Simulation summary

Calculations on the beryllium–hydrogen complex (Be_{Ga}–H_{i}) in zinc-blende GaAs (charge 0, atom: As with 1 Be at 2.23 Å and 3 Ga at 2.45 Å, 2.2 Å from the defect) with r²SCAN ΔSCF (remark: such values missed their lab check; one k-point can split like atoms by about 0.3 eV) yield an As 3d core-level binding energy shift from the defect-free crystal of -0.15 eV, an initial-state term of ΔE_B(As 3d) (defective minus perfect crystal) of -0.21 eV and a final-state term of the As 3d CLS (referenced to the defect-free bulk) of 0.06 eV.
With r²SCAN ΔSCF, we obtain for the silicon–vacancy complex (Si_{In}–v_{Ga}) in CuAu-I ordered In0.5Ga0.5As (In and Ga in alternate (001) planes (the real alloy is mostly random), charge -2, atom: As with 1 Ga at 2.43 Å and 2 In at 2.59 to 2.60 Å, 2.2 Å from the defect) (remark: such values missed their lab check; one k-point can split like atoms by about 0.3 eV) an As 3d core-level binding energy shift from the defect-free crystal of -1.03 eV, an initial-state term of ΔE_B(As 3d) (defective minus perfect crystal) of -1.00 eV and a final-state term of the As 3d CLS (referenced to the defect-free bulk) of -0.03 eV.